First-principles data

Compound & Symmetry & Theory & Remark & Result \\
\hline
tetragonal SrRuRhAs2 & I-4m2 & optB88-vdW & - & elastic modulus C33 93.22 GPa; elastic modulus C44 18.78 GPa; Poisson's ratio νH in the Hill approximation 0.320; longitudinal acoustic velocity (polycrystalline average) 4.268 km s⁻¹; transverse elastic wave velocity in the polycrystal 2.197 km s⁻¹; θD from elastic constants 268.9 K \\
GaAl3N3As & Pm & DFT-r2SCAN & - & ΔEf -0.82 eV per atom \\
orthorhombic HfMoSi4C6 & Pmm2 & DFT-r2SCAN & - & volume per atom 11.6 Å³ per atom \\
tetragonal Fe3Cu4Ga & P4/mmm & SevenNet-0 (machine-learned potential) & - & bulk modulus B 154 GPa \\
hexagonal magnesium boron nitride & P63/m & WC & - & electron effective mass 0.32 m_e \\
rhombohedral In2Al5P3As4 & R3m & DFT-PBEsol & without LO-TO splitting & top zone-centre optical mode 446 cm-1 \\
triclinic Zn4SeS3Cl4 & P1 & DFT-PBEsol & - & lowest zone-centre optic mode frequency (negative when imaginary) 43.31 cm-1; mean clamped-ion dielectric constant 4.705; isotropically averaged refractive index n(λ → ∞) 2.169 \\
LaCoPt2Al2 & Cccm & DFT-r2SCAN & - & bulk modulus B 149 GPa \\
monoclinic CsRb2InBr3Cl & Pm & PET-OMat-S (machine-learned potential) & - & ΔEf -1.65 eV per atom \\
trigonal Mg2Hg4Se5Te & P3m1 & DFT (LDA) & doubtful: it includes the strain energy of another functional's geometry & ΔEf -0.49 eV per atom \\
monoclinic CdHgZnS3 & Cm & DD-r2SCANH & - & computed bandgap energy 2.00 eV \\
Ti2As2TeSe & Imm2 & BEEF-vdW & - & computed bandgap energy 0.00 eV \\